rev-vdW-DF2 run on adsorbed C2H2 on the mixed Ru/Si-terminated (110) surface of CsCl-type RuSi with a precoverage of 14.4 Si atoms per nm², 0.97 nm² cell (remark: the surface itself rearranges; an adsorbed state may be short-lived) finished: nearest surface Si distance from adsorbate C = 1.92 angstrom, internal C-H bond length of the adsorbate = 1.10 angstrom, C–C bond length in the adsorbate = 1.56 angstrom
rev-vdW-DF2 run on NiCp2 adsorbed on Ni/Si-terminated NiSi(111) precovered with 5.2 CH3 per nm², 1.54 nm² cell finished: nearest surface Si distance from adsorbate C = 1.97 angstrom, d_max(Ni-C) within the adsorbate = 2.15 angstrom, length of the longest C-C bond within the adsorbed species = 1.55 angstrom
rev-vdW-DF2 run on CH3 adsorbed on Co/Si-terminated CoSi(100) precovered with 1.9 (Cp) per nm², 1.56 nm² cell finished: nearest surface Si distance from adsorbate C = 1.93 angstrom, nearest surface Co distance from adsorbate C = 2.34 angstrom, nearest surface Co distance from adsorbate H = 1.82 angstrom, d_max(C-H) within the adsorbate = 1.16 angstrom